Simulation summary

transition-state theory on ωB97M-V//r2SCAN+rVV10 run on amorphous SiO2 with 4.1 OH per nm², carrying the product of Mo(CO)6 → Mo(CO)5* + CO, H2 adsorbed, 1.45 nm² cell, gas at 10 Pa (remark: not checked against measurements; one patch of a glass that a learned potential made; the slab has a lower form) finished: log10 of the equilibrium fractional coverage by the intact molecule at 250 °C, ignoring reactions = -6.5
transition-state theory on optB88-vdW//r2SCAN+rVV10 run on amorphous Si3N4 with 4.3 NH2 and 4.3 NH per nm², (cyclopentadienyl)trimethoxohafnium adsorbed, 1.16 nm² cell, gas at 10 Pa (remark: not checked against measurements; one patch of a glass that a learned potential made; the slab has a lower form) finished: log10 of the equilibrium fractional coverage by the intact molecule at 250 °C, ignoring reactions = -7.1
transition-state theory on rev-vdW-DF2//r2SCAN+rVV10 run on clean W(110), MoF6 adsorbed on a full inhibitor layer of acetylacetone (enol) (bound by Hacac → C5H7O2* + ½ H2; 2.7 per nm²), less one molecule per cell,, 1.48 nm² slab cell, gas phase at 10 Pa (remark: not checked against measurements; with estimated vibrations) finished: log10 of the equilibrium fractional coverage by the intact molecule at 400 °C, ignoring reactions = 0.0